First-principles data

[DFT (LDA)] rhombohedral FePtF6 in No. 148 (remark: doubtful: it includes the strain energy of another functional's geometry): formation energy = -1.78 eV per atom
[DFT (LDA)] rhombohedral CsTcI6 in No. 166: formation energy = -0.87 eV per atom
[BLYP] trigonal GaSiO3 in No. 162: formation energy = -2.20 eV per atom
[DFT-PBEsol] rhombohedral Pt2Cu2Zn in No. 166: formation energy = -0.10 eV per atom
[DFT-PBEsol] NpSb2 in P4/nmm (remark: not the ground state): formation energy = -0.11 eV per atom
[MS2] tetragonal CaGa2S4 (calcium gallium sulfide) in No. 97: formation energy = -1.18 eV per atom
[DFT-HSE06] trigonal SrCd5P4 in No. 164 (remark: doubtful: it includes the strain energy of another functional's geometry): formation energy = -0.34 eV per atom
[DFT-r2SCAN] orthorhombic ZrTaTi2Si4 in No. 47: formation energy = -0.44 eV per atom
[DFT-r2SCAN] Ba2Hf2ZrO8 in C2/m: formation energy = -3.65 eV per atom
[DFT-r2SCAN] monoclinic Pd3Se4 in No. 12: formation energy = -0.32 eV per atom
[rev-vdW-DF2] trigonal HfZrS3Te in No. 156: formation energy = -1.48 eV per atom
[r2SCAN+D3(BJ)] C3H7PO2 in P-1: formation energy = -0.38 eV per atom